Simulation summary

DFT (r2SCAN) predicts that orthorhombic Zn4RuMg (space group Immm) has an absorptive part of the interband relative permittivity at 3 eV of 20 and an absorptive part of the interband relative permittivity at 5 eV of 10.